{"compound": "wurtzite AlN", "space_group": "P63mc", "system": "Na on Al's site, charge -1, spin 1/2, about Cs symmetry, nucleus: Al with 4 N at 1.88 to 1.90 Å, 4.57 Å from the atom with the most spin, mean of 2 alike", "method": "HSE06 hybrid DFT", "e²qQ/h of ²⁷Al [MHz]": -2.32, "quadrupolar asymmetry parameter ηQ": 0.82, "N↑ − N↓ in the atom's Voronoi cell [electrons]": 0.004, "p-orbital spin population in the atom's PAW sphere [electrons]": 0.003, "d-orbital spin population in the atom's PAW sphere [electrons]": 0.001}
{"compound": "solid Hf(C5H15N2Si)3Cl (C5H15N2Si has SMILES CN(C)[N-][Si](C)(C)C)", "system": "molecular crystal, space group P21/c, 4 formula units per primitive cell, hypothetical packing copied from the Zr analogue", "method": "rev-vdW-DF2", "average hafnium–chlorine bond length [Å]": 2.474, "average hafnium–nitrogen bond length [Å]": 2.186, "shortest intermolecular Cl···H distance [Å]": 2.54, "shortest intermolecular H···H distance [Å]": 2.15, "shortest intermolecular C···H distance [Å]": 2.82}
{"compound": "GaInO4Zn", "space_group": "R3m", "system": "erbium atom occupying a gallium lattice site, ordered model, neutral, 1e20 defects/cm³", "method": "r2SCAN + T-matrix and Boltzmann transport", "remark": "this method missed its lab check; the real, disordered material conducts heat much less well", "mean inverse phonon lifetime at 2 THz from defect-induced force-constant changes alone [ns⁻¹]": 2.6}
{"compound": "Sb2Te3", "system": "Te PKA, tetradymite structure, bonded to 3 Sb, 140-atom cell at 0 K, at r2SCAN+rVV10's lattice, kicked about 3° off [11-20], 42° from pointing at a bonded neighbour, on a line that passes 0.2 Å from the Te atom 4.3 Å ahead", "method": "r2SCAN molecular dynamics", "remark": "not checked against measurements; the damage lies in a narrow window, as a stronger kick left none", "Ed (any lasting lattice damage) [eV]": 7.93, "threshold displacement energy for Frenkel pair formation (not necessarily involving the struck atom) [eV]": 12.5}
{"compound": "the gas-phase dissociative ionization e⁻ + Si(OH)(OEt)2 → Si(OEt)2⁺ + OH + 2 e⁻", "method": "CCSD(T)//ωB97X-D3(BJ)", "remark": "not checked against measurements", "thermodynamic threshold (T = 0 K) [eV]": 11.75}
{"compound": "monoclinic Ga2O3", "system": "complex of a beryllium atom occupying a gallium lattice site and a tin atom occupying a gallium lattice site, charge +1, at a 4-fold site of Ga and a 6-fold site of Ga, Cs symmetry", "method": "r2SCAN meta-GGA", "average distance between the defect Be atom and 2 neighboring O atoms [Å]": 1.606, "total spin magnetic moment [μB]": 1}
{"compound": "α-cristobalite SiO2(101) slab bearing 4.9 single silanols (≡Si-OH) per square nanometer of surface", "system": "band of the bend of OH bonded to Si (mixed with the Si-O stretch of OH bonded to Si; motion of the slab's own bonds; the higher in wavenumber of 2 such; one mode per cell) at the reacting site after the step O-HfCl3* + iPrOH → O-HfCl2(OiPr)* + HCl (earlier: HfCl4 binds at O-H and loses Cl as HCl), 1.6 nm² cell", "method": "rev-vdW-DF2", "remark": "such values missed their lab check in r2SCAN+rVV10; the product may have lower forms", "ν̃_harm [1/cm]": 966}
{"compound": "aqueous cleavage of the Ge-O bond of Ge(GeH3)3-OGeH3 (a cluster model of germanium's native oxide) by F⁻", "system": "3 further explicit waters, etchant at 1 mol/L, associative path", "method": "LC-ωPBE-D3(BJ)/SMD//B3LYP-D4", "remark": "this method missed its lab check", "Gibbs energy change ΔG for forming the prereaction complex from the separated reactants at 25 °C [kJ/mol]": 32.8, "Gibbs free energy of the intermediate (adduct) relative to the separated reactants at 25 °C [kJ/mol]": 44.3, "Gibbs free energy change from the separated reactants to the product complex at 25 °C [kJ/mol]": 57.0}